hafnium zirconate (HfZrO₄) (Pc), tantalum incorporated on the hafnium sublattice paired with carbon incorporated on the oxygen sublattice, ordered alloy, lowest-energy configuration for each charge state / DFT-r2SCAN (remark: not checked against measurements) / algebraically smallest eigenvalue of Pij, the elastic dipole tensor, in the -3 charge state with EF at the valence-band edge (positive if the crystal expands): 6.4 eV / elastic dipole tensor, middle principal component, q = -3, EF at VBM, positive if the defect expands the lattice: 13.4 eV / P_max(q = -3, EF = E_VBM), largest eigenvalue of the elastic dipole tensor (positive = expansion): 23.1 eV
zinc-blende gallium monoarsenide, gallium vacancy paired with sulfur incorporated on the arsenic sublattice, most favourable atomic arrangement for each defect charge / DD-r2SCAN (remark: the spin is unsure) / lowest eigenvalue of the elastic dipole tensor in charge state 0 (positive for lattice expansion): -9.8 eV / middle principal value of the elastic dipole tensor Pij at q = 0 (positive = expands the crystal): -9.8 eV / highest principal component of the elastic dipole tensor, P_max (charge state 0, positive for expansion of the host): -0.2 eV
monoclinic hafnium(IV) oxide, tantalum incorporated on the hafnium sublattice paired with calcium incorporated on the hafnium sublattice, most favourable atomic arrangement for each defect charge / DFT-HSE06 (remark: not checked against measurements) / algebraically smallest eigenvalue of Pij, the elastic dipole tensor, in the -1 charge state with EF at the valence-band edge (positive if the crystal expands): 1.8 eV / elastic dipole tensor, middle principal component, q = -1, EF at VBM, positive if the defect expands the lattice: 4.3 eV / P_max(q = -1, EF = E_VBM), largest eigenvalue of the elastic dipole tensor (positive = expansion): 9.4 eV
hexagonal germanium(IV) oxide, palladium in an interstitial position, in the lowest-energy configuration along its migration path / DFT-PBEsol (remark: a rival form or path lies close; not checked against measurements) / algebraically smallest eigenvalue of Pij, the elastic dipole tensor, in the +2 charge state with EF at the valence-band edge (positive if the crystal expands): -1.6 eV / elastic dipole tensor, middle principal component, q = +2, EF at VBM, positive if the defect expands the lattice: 1.4 eV / P_max(q = +2, EF = E_VBM), largest eigenvalue of the elastic dipole tensor (positive = expansion): 4.9 eV
wurtzite GaN (P63mc), Li on Ga's site next to interstitial Li, in its lowest form at each charge / DFT-HSE06 (remark: not checked against measurements) / algebraically smallest eigenvalue of Pij, the elastic dipole tensor, in the -1 charge state with EF at the valence-band edge (positive if the crystal expands): 3.6 eV / elastic dipole tensor, middle principal component, q = -1, EF at VBM, positive if the defect expands the lattice: 4.0 eV / P_max(q = -1, EF = E_VBM), largest eigenvalue of the elastic dipole tensor (positive = expansion): 6.6 eV